At the r2SCAN meta-GGA level, the Ni_Cu substitutional defect at the Σ5(210)[001] STGB in fcc Cu (Ni boundary coverage Γ = 1/(0.14 nm²), extension normal to the boundary at 0 K with the in-plane lattice clamped, bicrystal with 30 sites, least width 3.6 Å and 12 Å between adjacent boundaries) (remark: not checked against measurements; the boundary hardly binds this guest, so it's unlikely to reach this coverage; usually a few % past an instability) shows an ideal tensile strength (the highest normal stress) of 19.0 GPa.
At the DD-r²SCAN level, a beryllium dopant on a silicon site adjacent to a phosphorus dopant on a carbon site (Be_Si–P_C) in 4H-carborundum (lowest formation energy configuration for each q) (remark: not checked against measurements) shows a relaxation volume (charge 0) of 8.0 Å³, a slope of the formation energy with tensile biaxial strain in the (001) plane (charge 0) of -175 meV/%, a slope of the formation energy with tensile strain under uniaxial stress along [100] (charge 0, minimum over orientations) of -125 meV/% and a slope of the formation energy with tensile strain under uniaxial stress along [100] (charge 0, maximum over orientations) of -42 meV/%.
At the DFT (PBEsol) level, a 5-atom Ir cluster on bare monoclinic WO3(001) (lowest form found, unreacted with the surface) (remark: the same calculation in r2SCAN+rVV10 missed its lab check; an atom lies within the surface) shows a binding energy per atom against isolated adatoms (positive if bound) of 1.25 eV and an energy to detach one atom as an isolated adatom of 1.98 eV.
According to DD-PBE0 on HSE06 geometries, a manganese dopant on a hafnium site (Mn_Hf) in hafnium zirconate (Pc, monoclinic) (polar orthorhombic phase, Hf and Zr in alternate (001) planes, charge -2, spin 5/2, about C1 symmetry, nucleus: Hf with 7 O at 2.05 to 2.28 Å, 3.69 Å from the atom with the most spin) (remark: hardly checked against measurements for such a metal; the isotropic part lacks core polarization) has an isotropic ¹⁷⁷Hf hyperfine coupling a of 0.75 MHz and an axial ¹⁷⁷Hf hyperfine coupling b (A∥ = a + 2b) of 0.09 MHz.
According to PBEsol on r²SCAN+rVV10 geometries, a shorted metal-ferroelectric-metal structure of Pca2_1 HfO₂(001) with Ti-terminated TiB₂(0001) as top and bottom electrodes (8 cation monolayers, single-domain state, abrupt contacts to AlB₂-type TiB₂ strained onto the film, P defined relative to centrosymmetric cubic fluorite) (remark: not checked against measurements) has an out-of-plane electric field in the film (negative if it opposes the polarization) of -1.9 MV/cm.
At the HSE06 on r²SCAN geometries level, an O atom (bonded to 3 In and 1 Zn; 3.88 Å from the defect) at an O vacancy (charge +2; the missing O was bonded to 4 In; nearest metals In at 2.2 Å, In at 2.4 Å, In at 2.5 Å, In at 2.8 Å and Zn at 3.3 Å) in amorphous In-Ga-Zn-O (In:Ga:Zn = 3:1:1) (remark: such values missed their lab check; a learned potential made the glass; includes a lasting rearrangement of the glass) shows a quadrupole coupling C_Q of ¹⁷O of -3.32 MHz.
According to rev-vdW-DF2, monolayer H-WTe2 on a polar monolayer of α-In2Se3-type Ga2S3 (1×1 on 1×1 cells, the polar layer strained to fit, the polar layer's dipole away from H-WTe2, which lies on its sixfold side) (remark: not checked against measurements; rough, as the gap is nearly or fully closed; sensitive to the choice of valence shells) has an interlayer binding energy of 21.63 meV/Å² and an interlayer spacing between the facing atomic planes of 3.200 Å.
According to r²SCAN with half a core hole, an O atom (of a hydroxyl; neighbours Zn at 1.91 Å (which has 3 O), Ga at 1.95 Å (4 O); H at 0.972 Å; 0.97 Å from the defect) at interstitial H (charge +1; as a hydroxyl; nearest metals Zn at 2.4 Å, Ga at 2.5 Å, Zn at 2.7 Å, Zn at 3.3 Å and Zn at 3.3 Å) in amorphous InGaZnO₄ with a low mass density of 4.75 g cm⁻³ (1 eV broadening applied, energy calibrant: measured ZnO peak) (remark: not checked against measurements; a learned potential made the glass; includes a lasting rearrangement of the glass) has a peak cross-section of the O K-edge absorption (1st of 2 peaks) of 1.37 Mb and a peak cross-section of the O K-edge absorption (2nd of 2 peaks) of 0.56 Mb.
According to transition-state theory with Eckart tunneling on PW6B95-D3(BJ)//ωB97X-D3(BJ), the gas-phase protolysis WH2Cp2 + H2O2 → WH(OOH)Cp2 + H2 (remark: the same calculation in ωB97M-V missed its lab check on rates) has a log10 of the rate constant in cm³ molecule⁻¹ s⁻¹ (100 °C, high-pressure limit) of -40.7, a log10 of the rate constant in cm³ molecule⁻¹ s⁻¹ (200 °C, high-pressure limit) of -35.0, a log10 of the rate constant in cm³ molecule⁻¹ s⁻¹ (300 °C, high-pressure limit) of -31.2 and a log10 of the rate constant in cm³ molecule⁻¹ s⁻¹ (400 °C, high-pressure limit) of -28.5.
According to r²SCAN+rVV10//rev-vdW-DF2, Ru(cod)(CO)3 adsorbed on Ru(0001) precovered with 1.3 cod per nm² (1.59 nm² cell, cod: 1,5-cyclooctadiene) (remark: the same calculation in rev-vdW-DF2 missed its lab check on clean surfaces; an adsorbed state may be short-lived) has an adsorption energy (negative if bound) of -4.76 eV.
According to DFT (PBEsol), amorphous Ti54N36O10 (melt-quenched) (remark: one sample is partly crystalline; a learned potential made the glass) has a density of 4.84 g/cm³.
At the r²SCAN+rVV10 level, rs-Al₀.₇₅Sc₀.₂₅N with 8.33 cation% Zn and 8.33 cation% Hf (no applied stress, one SQS realization with cell contents Al₂₈Sc₁₂Hf₄Zn₄N₄₈) shows a mean Bader charge of Al of 2.52 e, a mean Bader charge of Sc of 1.90 e, a mean Bader charge of Zn of 1.14 e, a mean Bader charge of Hf of 2.40 e and a mean Bader charge of N of -2.24 e.